HSE06 ΔSCF predicts that an O atom (bonded to 3 Hf at 2.08 to 2.10 Å; 5.4 Å into the amorphous HfO2 from the interface) in a stack of amorphous HfO2 film on amorphous InGaZn4O7 (remark: atoms' shifts narrowly missed their lab check; one small model of the interface) has a core-level O 1s binding-energy shift (relative to the mean line inside the amorphous HfO2) of 0.09 eV. PBEsol ΔSCF on r2SCAN geometries predicts that Si on Hf's site next to Ta on Hf's site in HfZrO4 (space group Pc) (polar orthorhombic phase, Hf and Zr in alternate (001) planes, charge -1, atom: O with 1 Ta at 1.93 Å, 2 Zr at 2.12 to 2.22 Å and 1 O at 2.44 Å, 1.9 Å from the defect) (remark: such values missed their lab check) has a core-level O 1s binding-energy shift (relative to the same site in the perfect crystal) of -0.61 eV and a core-level O 1s binding-energy shift (relative to the mean over O's sites in the perfect crystal) of -0.38 eV. HSE06 ΔSCF on r2SCAN geometries gives an O atom (neighbours Ga at 1.81 Å (which has 4 O), Ga at 1.90 Å (4 O), Zn at 1.93 Å (3 O); 2.77 Å from the defect) at an O vacancy holding one H (charge +1; as H on metal; the missing O was bonded to 2 Ga and 1 Zn; nearest metals Ga at 1.6 Å, Zn at 2.3 Å, Ga at 2.8 Å, Ga at 2.8 Å and Ga at 3.2 Å) in amorphous ternary oxide containing gallium and zinc in a mole ratio of 5 to 1 (remark: not checked against measurements; a learned potential made the glass; without the cell's charged background, about 0.2 eV higher per unit of positive charge) a core-level O 1s binding-energy shift (relative to its element's mean in the defect-free film) of 0.68 eV. HSE06 ΔSCF predicts that an O atom (bonded to 3 Si at 1.75 to 1.87 Å; 1.7 Å from the defect's centre; 4.4 Å into the amorphous SiO2 from the interface) at an O vacancy (charge +2; 5.7 Å into the amorphous SiO2 from the interface) in a stack of (100)-oriented orthorhombic Hf0.5Zr0.5O2 on amorphous SiO2 (remark: atoms' shifts narrowly missed their lab check; one small model of the interface; the alloy is an ordered stand-in; includes a wider rearrangement of the stack; includes this model's interface dipole) has a core-level O 1s binding-energy shift (relative to the mean line inside the orthorhombic Hf0.5Zr0.5O2 without the defect) of 4.40 eV. HSE06 ΔSCF gives an O atom (bonded to 1 H at 0.97 Å and 3 Al at 1.98 to 2.10 Å; bonded to the added H; 1.7 Å into the amorphous Al2O3 from the interface) at an O vacancy with added 2 H (charge +4; 0.1 Å into the amorphous InGaZn4O7 from the interface) in a stack of amorphous Al2O3 film on amorphous InGaZn4O7 (remark: atoms' shifts narrowly missed their lab check; one small model of the interface; includes a wider rearrangement of the stack; the passivant doesn't stay bonded at the defect) a core-level O 1s binding-energy shift (relative to the mean line inside the amorphous Al2O3 without the defect) of 2.90 eV. HSE06 ΔSCF on r2SCAN geometries gives a defect pair of F at the O position and Hf at the La position in A-La2O3 (charge +2, on the O site with 6 La at 2.73 Å, atom: O with 1 Hf at 2.20 Å, 4 La at 2.60 to 2.80 Å and 2 O at 2.72 to 2.80 Å, 2.2 Å from the defect) (remark: such values missed their lab check) a core-level O 1s binding-energy shift (relative to the same site in the perfect crystal) of 0.45 eV and a core-level O 1s binding-energy shift (relative to the mean over O's sites in the perfect crystal) of 0.19 eV. PBEsol ΔSCF on r2SCAN geometries gives an added O atom (bonded to 6 Ti at 2.22 to 2.25 Å; 3.5 Å into the electrode from the electrode's outer plane that the polarization points towards) at O on N's site (3.5 Å into the electrode from the electrode's outer plane that the polarization points towards) in a stack of TiN(111)/o-Hf0.5Zr0.5O2/TiN(111) capacitor with 5.6 excess O atoms/nm² (remark: atoms' shifts narrowly missed their lab check; one small model of the interface; the oxide has a head-to-head domain wall; the shift's zero is unsure by a few tenths of an eV; includes this model's interface dipole) a core-level O 1s binding-energy shift (relative to the mean line 3 to 5.5 Å from the metal in the orthorhombic Hf0.5Zr0.5O2 without the defect) of -0.44 eV, an initial-state part of the O 1s shift (relative to the mean line 3 to 5.5 Å from the metal in the orthorhombic Hf0.5Zr0.5O2 without the defect) of 0.24 eV and a final-state (screening) part of the O 1s shift (relative to the mean line 3 to 5.5 Å from the metal in the orthorhombic Hf0.5Zr0.5O2 without the defect) of -0.68 eV. HSE06 ΔSCF on r2SCAN geometries predicts that an O atom (of a hydroxyl; neighbours Zn at 2.04 Å (which has 4 O), Zn at 2.22 Å (5 O), In at 2.52 Å (6 O); H at 0.970 Å; 0.97 Å from the defect) at interstitial H (charge +1; as a hydroxyl; nearest metals Zn at 2.4 Å, Ga at 2.6 Å, Zn at 2.6 Å, Zn at 2.7 Å and In at 2.8 Å) in amorphous multicomponent oxide with In, Ga and Zn cations in a mole ratio of 5:1:6 (remark: a learned potential made the glass; without the cell's charged background, about 0.2 eV higher per unit of positive charge) has a core-level O 1s binding-energy shift (relative to its element's mean in the defect-free film) of 1.53 eV. HSE06 ΔSCF gives an O atom (bonded to 3 Zr at 2.08 to 2.18 Å; 2.6 Å from the defect's centre; 4.5 Å into the amorphous ZrO2 from the other interface) at an O vacancy (charge 0; 5.5 Å into the amorphous ZrO2 from the interface) in a stack of amorphous ZrO2 on amorphous Al2O3 (remark: atoms' shifts narrowly missed their lab check; one small model of the interface) a core-level O 1s binding-energy shift (relative to the same atom without the defect) of -0.02 eV. HSE06 ΔSCF on r2SCAN geometries gives a hydroxyl's O at interstitial H (charge -1; with two electrons trapped on metals) in amorphous multicomponent oxide with In, Ga and Zn cations in a mole ratio of 10:1:1 (remark: a learned potential made the glass; without the cell's charged background, about 0.2 eV higher per unit of positive charge; most sites may ionize in a larger cell; some sites aren't minima in HSE06; most sites include a lasting rearrangement of the glass; most sites are probably less stable than at charge +1) a core-level O 1s binding-energy shift (relative to its element's mean in the defect-free film, mean over 30 sites) of 1.27 eV, a core-level O 1s binding-energy shift (relative to its element's mean in the defect-free film, lowest of 30 sites) of 0.40 eV, a core-level O 1s binding-energy shift (relative to its element's mean in the defect-free film, highest of 30 sites) of 2.19 eV, a core-level O 1s binding-energy shift (relative to its element's mean in the defect-free film, mean over the 7 sites where it's bonded to 2 In) of 1.00 eV, a core-level O 1s binding-energy shift (relative to its element's mean in the defect-free film, mean over the 3 sites where it's bonded to 2 In and 1 Ga) of 0.96 eV and a core-level O 1s binding-energy shift (relative to its element's mean in the defect-free film, mean over the 8 sites where it's bonded to 2 In and 1 Zn) of 1.34 eV. PBEsol ΔSCF on r2SCAN+rVV10 geometries predicts that an O atom (in CH3AlClO3; bonded to C and O; accepting an H bond from O) of the adsorbed product of the step O-AlMeCl* + O3 → O-AlCl(OOOMe)* (earlier: AlMe2Cl monomer binds at O-H and loses Me as CH4) on hydroxylated α-Al2O3(0001) surface with 15.3 bridging OH groups per nm² (coverage 0.73 per nm²) (remark: not checked against measurements; the product may have lower forms; less sure, as electrons probably drifted into a level that the hole pulls down) has a core-level O 1s binding-energy shift (relative to O bonded to O in gaseous O3) of -4.30 eV. PBEsol ΔSCF on HSE06+D3(BJ) geometries gives an O atom (bonded to 1 H at 0.96 Å and 2 Hf at 2.10 to 2.16 Å; bonded to the added H; 1.1 Å into the amorphous HfO2 from the interface) at Cl on S's site with added H (charge 0; spin moment 2 μB; 0.5 Å into the monolayer MoS2 from the interface) in a stack of a-HfO2 on monolayer MoS2 (remark: atoms' shifts narrowly missed their lab check; one small model of the interface; the mean of any spin-split line) a core-level O 1s binding-energy shift (relative to the same atom without the defect) of 2.43 eV. PBEsol ΔSCF on HSE06 geometries gives an O atom (bonded to 2 Si at 1.61 to 1.62 Å with an angle of 165°; 2.4 Å from the defect's centre; 3.0 Å into the amorphous SiO2 from the interface) at an O vacancy (charge 0; 0.9 Å into the amorphous SiO2 from the interface) in a stack of SiO2 on Si(110) (remark: atoms' shifts narrowly missed their lab check; one small model of the interface) a core-level O 1s binding-energy shift (relative to the same atom without the defect) of -0.27 eV, an initial-state part of the O 1s shift (relative to the same atom without the defect) of 0.13 eV and a final-state (screening) part of the O 1s shift (relative to the same atom without the defect) of -0.40 eV. HSE06 ΔSCF predicts that an O atom (bonded to 2 Ga at 1.88 to 1.89 Å, 1 Zn at 2.04 Å and 1 In at 2.21 Å; 2.6 Å from the defect's centre; 2.2 Å into the amorphous InGaZnO4 from the interface) at an O vacancy with added F (charge +1; 4.0 Å into the amorphous InGaZnO4 from the interface) in a stack of bilayer model 2 of a-SiO2 on top of a-InGaZnO4 (remark: atoms' shifts narrowly missed their lab check; one small model of the interface; includes a wider rearrangement of the stack; atoms move off their sites) has a core-level O 1s binding-energy shift (relative to the same atom without the defect) of 1.02 eV. LAK ΔSCF on r2SCAN geometries gives an O atom (neighbours Zn at 1.96 Å (which has 4 O), In at 2.09 Å (5 O), In at 2.11 Å (7 O); 2.72 Å from the defect) at interstitial H (charge -1; as H on metal; nearest metals In at 1.8 Å, In at 1.9 Å, Zn at 2.7 Å, Zn at 3.0 Å and In at 3.2 Å) in amorphous In-Ga-Zn oxide (In:Ga:Zn = 2:1:1) (remark: not checked against measurements; a learned potential made the glass; usually not the lowest form at this charge; without the cell's charged background, about 0.2 eV higher per unit of positive charge) a core-level O 1s binding-energy shift (relative to its element's mean in the defect-free film) of -0.99 eV. HSE06 ΔSCF on r2SCAN geometries predicts that an O atom (neighbours Ga at 1.86 Å (which has 4 O), Zn at 1.95 Å (3 O), Zn at 2.10 Å (4 O), Zn at 2.13 Å (4 O); 2.48 Å from the defect) at an O vacancy holding one H (charge +1; as H on metal; the missing O was bonded to 2 Ga and 1 Zn; nearest metals Zn at 1.9 Å, Ga at 2.0 Å, Ga at 2.5 Å, Ga at 3.1 Å and Ga at 3.2 Å) in amorphous Ga-Zn oxide (Ga:Zn = 2:1) (remark: not checked against measurements; a learned potential made the glass; without the cell's charged background, about 0.2 eV higher per unit of positive charge) has a core-level O 1s binding-energy shift (relative to its element's mean in the defect-free film) of 0.56 eV. r2SCAN ΔSCF on r2SCAN+rVV10 geometries gives an O atom (in ClMoO2; bonded to Mo, and to Ni of the surface; one of 2 alike) of the adsorbed product of the step MoO2Cl2 → MoO2Cl* + Cl* on Ni(111) (clean surface) (coverage 1.20 per nm²) (remark: not checked against measurements; the product may have lower forms) a core-level O 1s binding-energy shift (relative to O bonded to Mo in gaseous MoO2Cl2, after adding the adsorbate-free surface's work function) of -3.44 eV, an initial-state part of the O 1s shift (relative to O bonded to Mo in gaseous MoO2Cl2, after adding the adsorbate-free surface's work function) of -0.49 eV and a final-state (screening) part of the O 1s shift (relative to O bonded to Mo in gaseous MoO2Cl2, after adding the adsorbate-free surface's work function) of -2.95 eV. r2SCAN ΔSCF on r2SCAN+rVV10 geometries gives an O atom (bonded to C, and to Hf of the surface) of intact adsorbed acetic acid on amorphous HfO2 with 6.7 F per nm² (coverage 0.84 per nm²) (remark: not checked against measurements; one small patch, and a learned potential made the glass; the surface is metastable, as it has a lower form; at best metastable, as a reacted form is lower; a bond of the surface opens) a core-level O 1s binding-energy shift (relative to O bonded to C in gaseous AcOH) of 0.60 eV, an initial-state part of the O 1s shift (relative to O bonded to C in gaseous AcOH) of 2.03 eV and a final-state (screening) part of the O 1s shift (relative to O bonded to C in gaseous AcOH) of -1.43 eV. HSE06 ΔSCF on r2SCAN geometries predicts that an O atom (neighbours Ga at 1.85 Å (which has 4 O), Ga at 1.89 Å (5 O), Ga at 1.94 Å (5 O); 2.37 Å from the defect) at an O vacancy with one H 4.3 Å away (charge +1; as H on metal; the missing O was bonded to 1 In and 2 Ga; the metals nearest to the vacant site are Ga at 1.9 Å, In at 2.0 Å, Ga at 2.3 Å, In at 2.9 Å and Ga at 3.5 Å) in amorphous ternary oxide containing indium and gallium in a mole ratio of 1 to 2 (remark: not checked against measurements; a learned potential made the glass; without the cell's charged background, about 0.2 eV higher per unit of positive charge) has a core-level O 1s binding-energy shift (relative to its element's mean in the defect-free film) of -0.18 eV. LAK ΔSCF on r2SCAN geometries gives an O atom (neighbours Zn at 1.91 Å (which has 4 O), Zn at 1.96 Å (3 O), Zn at 2.00 Å (4 O), Zn at 2.14 Å (4 O); 2.91 Å from the defect) at an O vacancy (charge +2; the missing O was bonded to 3 Zn; nearest metals Zn at 1.8 Å, Zn at 1.9 Å, Ga at 3.0 Å, Ga at 3.1 Å and Ga at 3.2 Å) in amorphous ternary oxide containing gallium and zinc in a mole ratio of 1 to 2 (remark: not checked against measurements; a learned potential made the glass; includes a lasting rearrangement of the glass; without the cell's charged background, about 0.2 eV higher per unit of positive charge) a core-level O 1s binding-energy shift (relative to its element's mean in the defect-free film) of 0.09 eV. r2SCAN ΔSCF predicts that an O atom (neighbours Ga at 1.90 Å (which has 4 O), Ga at 1.94 Å (3 O), Zn at 2.09 Å (4 O), In at 2.12 Å (6 O); 2.84 Å from the defect) at an O vacancy holding one H (charge -1; as H on metal; the missing O was bonded to 1 In, 1 Ga and 1 Zn; nearest metals In at 1.7 Å, Ga at 1.8 Å, Ga at 2.7 Å, Ga at 3.1 Å and In at 3.7 Å) in amorphous multicomponent oxide with In, Ga and Zn cations in a mole ratio of 3:2:1 (remark: not checked against measurements; a learned potential made the glass; metals trap two of the electrons, and in HSE06 such forms are almost never as stable as charge +1; includes a lasting rearrangement of the glass; without the cell's charged background, about 0.2 eV higher per unit of positive charge) has a core-level O 1s binding-energy shift (relative to its element's mean in the defect-free film) of 0.76 eV. PBEsol ΔSCF on HSE06 geometries predicts that an O atom (bonded to 1 Si at 1.66 Å and 1 Al at 1.70 Å with an angle of 148°; 3.3 Å from the defect's centre; 1.2 Å into the amorphous Al2SiO5 from the interface at the N face (000-1) of GaN) at an N dangling bond (backed by three Ga) with O in place of the N (charge 0; 1.2 Å into the GaN from the interface at the N face (000-1) of GaN) in a stack of Al2SiO5 on (0001) GaN (remark: atoms' shifts narrowly missed their lab check; one small model of the interface) has a core-level O 1s binding-energy shift (relative to the mean line inside the amorphous Al2SiO5 without the defect) of -0.88 eV, an initial-state part of the O 1s shift (relative to the mean line inside the amorphous Al2SiO5 without the defect) of -0.48 eV and a final-state (screening) part of the O 1s shift (relative to the mean line inside the amorphous Al2SiO5 without the defect) of -0.40 eV. r2SCAN ΔSCF on HSE06 geometries gives an O atom (bonded to 1 N at 1.48 Å and 2 Hf at 2.35 to 2.40 Å; 1.5 Å from the defect's centre; 0.4 Å into the amorphous HfO2 from the interface at the N face (000-1) of GaN) at an N dangling bond (backed by three Ga) (charge +1; 0.9 Å into the GaN from the interface at the N face (000-1) of GaN) in a stack of HfO2 on GaN(0001) (remark: atoms' shifts narrowly missed their lab check; one small model of the interface; the defect has rebonded away from its first site) a core-level O 1s binding-energy shift (relative to the mean line inside the amorphous HfO2 without the defect) of 1.29 eV. PBEsol ΔSCF on HSE06 geometries gives an O atom (bonded to 2 Ge at 1.74 to 1.77 Å with an angle of 129°; 4.2 Å from the defect's centre; at the interface) at a Ge dangling bond (backed by three Ge) (charge -1; 1.1 Å into the Ge from the interface) in a stack of GeO2 on Ge(001) (remark: atoms' shifts narrowly missed their lab check; one small model of the interface) a core-level O 1s binding-energy shift (relative to the mean line inside the amorphous GeO2 without the defect) of -0.91 eV, an initial-state part of the O 1s shift (relative to the mean line inside the amorphous GeO2 without the defect) of -0.29 eV and a final-state (screening) part of the O 1s shift (relative to the mean line inside the amorphous GeO2 without the defect) of -0.62 eV.